Simulation summary

lithium iron oxide (LiFeO₃) (space group P1) was studied in PBEsol+DMFT (remark: not the ground state), where its maximum dynamically screened moment of a d shell in the paramagnetic state equals 2.778 μ_B and its max. d-shell μ_inst equals 3.053 μ_B.
A neutral Co-on-Cr antisite in CrCo₇ intermetallic (space group Fm-3m) (calculated in a cell of 32 atoms) was studied in PBEsol+DMFT, where its maximum dynamically screened moment of a d shell in the paramagnetic state equals 0.909 μ_B and its max. d-shell μ_inst equals 2.165 μ_B.
Sb on the Ge site in V₄GeSe₈ (space group F-43m) (1-in-4 replacement) was studied in PBEsol+DMFT, where its maximum dynamically screened moment of a d shell in the paramagnetic state equals 1.737 μ_B and its max. d-shell μ_inst equals 2.370 μ_B.
Within PBEsol+DMFT, Zr₂Ni₂Sn intermetallic (space group P4₂/mnm) is found to have a maximum dynamically screened moment of a d shell in the paramagnetic state of 0.041 μ_B, a max. d-shell μ_inst of 1.030 μ_B and an effective mass enhancement of 1.093.
Sc substituting for Zr in ZrNbCo4 (space group F-43m) (1 in 4) was studied in PBEsol+DMFT, where its maximum dynamically screened moment of a d shell in the paramagnetic state equals 0.288 μ_B and its max. d-shell μ_inst equals 1.782 μ_B.
Within PBEsol+DMFT, titanium tantalum nitride (Ti₂Ta₂N₃) (space group Fmmm) is found to have a maximum dynamically screened moment of a d shell in the paramagnetic state of 0.098 μ_B, a max. d-shell μ_inst of 1.468 μ_B and an effective mass enhancement of 1.107.
As substituting for O (next to 1 Mg and 3 Nb) in Mg3Nb6O11 (space group P-3m1) (1 in 22) was studied in PBEsol+DMFT, where its maximum dynamically screened moment of a d shell in the paramagnetic state equals 0.096 μ_B and its max. d-shell μ_inst equals 1.550 μ_B.
calcium scandium molybdenum oxide (CaSc₂MoO₆) (space group R3) was studied in PBEsol+DMFT, where its maximum dynamically screened moment of a d shell in the paramagnetic state equals 1.766 μ_B and its max. d-shell μ_inst equals 2.122 μ_B.